{"formula": "BaMnGaF7", "sg": "C2/c, #15", "xc": "HSE", "theoretical smallest valence-to-conduction band separation at the same k-point [eV]": 5.31}
{"formula": "Ca2Ni6GeC", "sg": "R-3m, #166", "xc": "r²SCAN", "ε1 at 633 nm": -5.1, "imaginary part of the dielectric function at 633 nm": 12}
{"formula": "Ca4MgAg5", "sg": "P4/mmm, #123", "xc": "r²SCAN", "mean Ca Bader volume [Å³]": 14.9, "mean Mg Bader volume [Å³]": 7.5, "mean Ag Bader volume [Å³]": 33.8}
{"formula": "K4La3BiO8", "sg": "R-3m, #166", "xc": "r²SCAN", "hole effective mass in the ab plane [m_0]": 1.4, "mh* (∥ c) [m_0]": 17}
{"formula": "YAgGa3", "sg": "I4mm, #107", "xc": "r²SCAN", "dip position in the reflection spectrum [nm]": 490, "R at the reflectance dip [%]": 59}
{"formula": "BaNiSn2Ge", "sg": "I4mm", "xc": "r²SCAN", "energy width ΔE of the hyperbolic window [eV]": 0.00, "average interband ε₂ between 800 and 2500 nm": 32}
{"formula": "BaBi2Te4", "sg": "Cmcm, #63", "xc": "r²SCAN+rVV10", "elastic constant C44 [GPa]": 9.3, "elastic constant C55 [GPa]": 18.3, "elastic constant C66 [GPa]": 30.8}
{"formula": "LaMgZnAl", "sg": "F-43m, #216", "xc": "r²SCAN", "unscreened intraband plasma energy [eV]": 3.94, "energy of the lowest plasmon mode [eV]": 12.56, "Q_LSP (−ε′/ε″) at 633 nm": 0.04, "total solar absorptance of an opaque surface [%]": 36, "luminous transmittance T_lum for a 10 nm thin film [%]": 17, "average interband ε₂ between 800 and 2500 nm": 43}
{"formula": "Y2Mn4Ga3C3", "sg": "C2, #5", "xc": "r²SCAN", "worst-axis resistivity scaling figure of merit ρ0 × λ [×10⁻¹⁶ Ω m²]": 80.3, "current spin polarization [%]": 11}
{"formula": "CoTa4Te4", "sg": "Pbam, #55", "xc": "r²SCAN+rVV10", "Co 3d orbital occupancy per atom": 7.7, "centre of gravity of the occupied Co 3d states with respect to the Fermi energy [eV]": -2.74, "Ta 5d orbital occupancy per atom": 4.1, "centre of gravity of the occupied Ta 5d states with respect to the Fermi energy [eV]": -2.76, "Te 5s orbital occupancy per atom": 1.8, "centre of gravity of the occupied Te 5s states with respect to the Fermi energy [eV]": -11.53}
{"formula": "YIrSi", "sg": "P4/nmm", "xc": "r²SCAN", "mean Y Bader volume [Å³]": 16.9, "mean Ir Bader volume [Å³]": 20.6, "mean Si Bader volume [Å³]": 19.3}
{"formula": "KLiO", "sg": "Pnma, #62", "xc": "r²SCAN", "unsigned quadrupole coupling constant (QCC) of Li [MHz]": 0.534, "highest-frequency Li NQR line [MHz]": 0.278, "EFG tensor eigenvalue Vzz for O [×10²¹ V/m²]": 3.28, "asymmetry parameter of the electric field gradient at O": 0.20, "unsigned quadrupole coupling constant (QCC) of O [MHz]": 2.03, "highest-frequency O NQR line [MHz]": 0.604}